Computed values

Within DFT (r2SCAN), SrPd2Ge in R-3m is found to have a Pd NQCC (absolute value) of 154 MHz, a highest Pd NQR frequency of 46.3 MHz, a zz component of the Ge electric-field-gradient tensor in its principal axis system of 9.96 ×10²¹ V/m², an electric field gradient asymmetry η at the germanium nucleus of 0.00, a Ge NQCC (absolute value) of 47.2 MHz and a highest Ge NQR frequency of 7.87 MHz.

Within r²SCAN+rVV10, KTl3Sb2Se6 in C2/m is found to have a Sb NQCC (absolute value) of 153 MHz and a highest Sb NQR frequency of 45.9 MHz.

Within DFT (r2SCAN), Ru2MoGa in P4/mmm is found to have a Mo NQCC (absolute value) of 3.48 MHz, a highest Mo NQR frequency of 1.04 MHz, a zz component of the Ga electric-field-gradient tensor in its principal axis system of -2.54 ×10²¹ V/m², an electric field gradient asymmetry η at the gallium nucleus of 0.00, a Ga NQCC (absolute value) of 10.5 MHz and a highest Ga NQR frequency of 5.26 MHz.

HfZrAu in I4mm was studied in DFT (r2SCAN), where its Zr NQCC (absolute value) equals 0.900 MHz and its highest Zr NQR frequency equals 0.270 MHz.